First-principles data

compound  space group  system  method  remark  result  measured
ordered W0.5Mo0.5Se2  No. 51  -  PBE+D3(BJ)  -  volume per atom 19.8 Å3/atom  -
PtCuAl4  No. 67  (1 1 0)-oriented surface, film 4.4 angstroms in thickness  PBEsol  -  mean density of states in a window of roughly ±0.2 eV centred on E_F 0.296 states/eV per atom  -
WTaS4  P-6m2  neutral Ta-on-W antisite, 24-atom cell, from the pure elements  PBE+D3(BJ)  -  energy of formation -0.70 eV  -
ordered In0.5Al0.5ScO3  No. 8  -  LAK  -  electron effective mass 0.43 mₑ  -
1T-PtSe2  P-3m1  Cl substituting for Se, 1 in 18  rev-vdW-DF2  -  mean density of states in a window of roughly ±0.4 eV centred on E_F 0.298 states/eV per atom  -
CoPdNi  No. 156  -  r2SCAN  doubtful: it includes the strain energy of another functional's geometry  ΔH_f 0.08 eV/atom  -
Cd10SSe9  P1  -  PBEsol0  -  theoretical widest band gap in the vicinity of the Fermi level 2.087 eV; theoretical highest occupied to lowest unoccupied eigenvalue gap 2.087 eV  -
BaN2  No. 15  -  WC  -  mean density of states in a window of roughly ±0.4 eV centred on E_F 0.500 states/eV per atom  -
ZnGa2Se4  I-4  under +3% of biaxial strain in the (001) plane  PBE  -  theoretical widest band gap in the vicinity of the Fermi level 1.235 eV; theoretical highest occupied to lowest unoccupied eigenvalue gap 1.235 eV  unstrained ZnGa2Se4 (defect chalcopyrite, I-4): band gap 2.2 eV (298 K, approximate)
CdO  -  (001) film, about 12 Å thick, with Cu for the outermost Cd  HSE06  -  theoretical energy gap 0.00 eV  -
Ga3PAs2  No. 44  (0 1 0)-oriented surface, film 12.0 angstroms in thickness  LDA  doubtful: it includes the strain energy of another functional's geometry  surface energy σ 0.81 J/m^2  -
YSc2N3  No. 63  (0 0 1)-oriented surface, film 9.3 angstroms in thickness  r2SCAN+D3(BJ)-ATM  -  theoretical energy gap 0.61 eV  -